AlY₂Si₂ in Immm by DFT (r2SCAN) -> mean Bader charge (Y) 1.52 e, mean Bader charge (Al) 0.68 e, mean Bader charge (Si) -1.87 e
SrCaRh2Ge2 in P4mm by DFT (r2SCAN) -> colour CIELAB (L*) 75, colour CIELAB (a*) -1, colour CIELAB (b*) 13, colour CIELAB (C*) 13
copper diphosphide in C2/c by DFT (r2SCAN) -> absorption of a small sphere in water (400 to 700 nm) 10 μm²/μm³, absorption of a small sphere in water (700 to 1350 nm) 8.2 μm²/μm³
SnZn₂GeN₄ in Pmn2₁ by hybrid DFT (HSE06) -> calculated least direct gap 1.94 eV, calculated band gap with spin-orbit coupling 1.94 eV, calculated least direct gap with spin-orbit coupling 1.94 eV